DFT results

With the Bethe-Salpeter equation (on r2SCAN's bands), we obtain for monoclinic RbAlI3 (P21/c) (gap: HSE06) a binding energy of the lowest singlet exciton by the Bethe-Salpeter equation of 1.116 eV, a height of the first bright exciton above the lowest singlet of 0.000 meV, a separation of the lowest singlet from the first that isn't dark of 0.000 meV, a total oscillator strength of the first bright exciton of 0.55 per nm³, a best-polarised oscillator strength of the first bright exciton of 1.7 per nm³ and a height of the lowest singlet exciton above the lowest triplet of 534.9 meV.
Calculations on tetragonal Al2SeS2 (I41md) (gap: HSE06) with the Bethe-Salpeter equation (on r2SCAN's bands) yield a binding energy of the lowest singlet exciton by the Bethe-Salpeter equation of 0.392 eV, a height of the first bright exciton above the lowest singlet of 0.000 meV, a separation of the lowest singlet from the first that isn't dark of 0.000 meV, a total oscillator strength of the first bright exciton of 0.98 per nm³, a best-polarised oscillator strength of the first bright exciton of 1.5 per nm³ and a height of the lowest singlet exciton above the lowest triplet of 334.3 meV.
Calculations on ThTa2O7 (C2/m) (gap: HSE06) with the Bethe-Salpeter equation (on r2SCAN's bands) yield a binding energy of the lowest singlet exciton by the Bethe-Salpeter equation of 0.418 eV, a separation of the lowest singlet from the first that isn't dark of 0.000 meV and a height of the lowest singlet exciton above the lowest triplet of 12.0 meV.
Calculations on Mg2Si5N8 (Cc) (gap: HSE06) with the Bethe-Salpeter equation (on r2SCAN's bands) yield a binding energy of the lowest singlet exciton by the Bethe-Salpeter equation of 0.415 eV and a separation of the lowest singlet from the first that isn't dark of 0.000 meV.
With the Bethe-Salpeter equation (on r2SCAN's bands), we obtain for Li3Zn2SbO6 (C2/m) a binding energy of the lowest singlet exciton by the Bethe-Salpeter equation of 0.491 eV, a height of the first bright exciton above the lowest singlet of 281 meV, a separation of the lowest singlet from the first that isn't dark of 281 meV, a total oscillator strength of the first bright exciton of 0.19 per nm³, a best-polarised oscillator strength of the first bright exciton of 0.6 per nm³ and a height of the lowest singlet exciton above the lowest triplet of 109.1 meV.
Calculations on orthorhombic CaTi2SnO6 (Amm2) with the Bethe-Salpeter equation (on r2SCAN's bands) yield a binding energy of the lowest singlet exciton by the Bethe-Salpeter equation of 0.385 eV, a height of the first bright exciton above the lowest singlet of 216 meV, a separation of the lowest singlet from the first that isn't dark of 216 meV, a total oscillator strength of the first bright exciton of 0.16 per nm³, a best-polarised oscillator strength of the first bright exciton of 0.5 per nm³ and a height of the lowest singlet exciton above the lowest triplet of 3.9 meV.
Calculations on monoclinic Sc15Ta16SbO64 (C2) (gap: HSE06) with the Bethe-Salpeter equation (on r2SCAN's bands) yield a binding energy of the lowest singlet exciton by the Bethe-Salpeter equation of 0.608 eV and a height of the lowest singlet exciton above the lowest triplet of 117.3 meV.
Calculations on In2(CN2)3 (R-3c) (gap: G0W0) with the Bethe-Salpeter equation (on r2SCAN's bands) yield a binding energy of the lowest singlet exciton by the Bethe-Salpeter equation of 0.587 eV, a height of the first bright exciton above the lowest singlet of 0.000 meV, a separation of the lowest singlet from the first that isn't dark of 0.000 meV, a total oscillator strength of the first bright exciton of 0.17 per nm³, a best-polarised oscillator strength of the first bright exciton of 0.2 per nm³ and a height of the lowest singlet exciton above the lowest triplet of 196.6 meV.